Calculations on Li₃Pt (#225) with LDA yield an average DOS within approximately ±0.2 eV of the Fermi level of 0.289 states/eV per atom and a mean Fermi speed of 6.860 10⁵ m/s.